With PBE, we obtain for Ti₂Ni₃Sn₂ (space group P-4m2) an E_form of -0.44 eV per atom.
With r²SCAN, we obtain for CeNiBi (space group F-43m) an E_form of -0.72 eV per atom.
Calculations on YCuMgSe₂S (space group Cmcm) with HSE06 yield an E_form of -1.45 eV per atom.
Calculations on LiCa₃VO₅ (space group C2) with r2SCAN+U yield an E_form of -2.88 eV per atom.
Calculations on Na₂CdO₂ (space group Pnc2) with r²SCAN yield an E_form of -1.34 eV per atom.
Calculations on NaFeSe₂ (space group C2/c) with r²SCAN yield an E_form of -0.79 eV per atom.
With PBE, we obtain for Hf₅Os₃ (space group P6₃/mcm) an E_form of -0.40 eV per atom.
Calculations on PtAu2Br6 (space group C2/m) with r2SCAN+rVV10 yield an E_form of -0.18 eV per atom.
With r2SCAN+rVV10, we obtain for Y₂SnSe₅ (space group C2/m) an E_form of -1.46 eV per atom.
With HSE06, we obtain for half-Heusler TaIrSn an E_form of -0.72 eV per atom.
With r²SCAN, we obtain for Sc3Al2N4 (space group P3m1) an E_form of -1.69 eV per atom.
With r²SCAN, we obtain for LiAgCr₂S₄ (space group Cm) an E_form of -0.96 eV per atom.
Calculations on SiAsO₃F (space group Pnma) with r2SCAN+rVV10 yield an E_form of -2.38 eV per atom.
Calculations on Nb₄C₂Te₃ (space group P-6m2) with PBE yield an E_form of -0.47 eV per atom.
With r²SCAN, we obtain for lithium ytterbium oxide (space group I4₁/amd) an E_form of -2.91 eV per atom.
With r2SCAN+rVV10, we obtain for ZrTaTe (space group P4/nmm) (without spin polarization) an E_form of -0.56 eV per atom.
Calculations on silica (space group I-42d) with LDA yield an E_form of -3.05 eV per atom. In experiments on SiO2 (amorphous), the formation enthalpy is -903.49 kJ/mol (298.15 K).
Calculations on C2H5S2Cl9 (space group P1) with r2SCAN+D3 yield an E_form of -0.31 eV per atom.
Calculations on LaFeO₂ (space group R-3m) with r2SCAN+U yield an E_form of -2.54 eV per atom.
Calculations on KHfO₂F (space group P4/mmm) with HSE06 yield an E_form of -3.15 eV per atom.
Calculations on K2ScCrO4 (space group R-3m) with r2SCAN+U yield an E_form of -2.60 eV per atom.
With HSEsol, we obtain for Li₅Te₂Br (space group R3m) an E_form of -1.25 eV per atom.
With PBE0, we obtain for KSnF3 (space group R3c) an E_form of -2.56 eV per atom.
With PBE, we obtain for CsNiCrCl₆ (space group F-43m) an E_form of -1.02 eV per atom.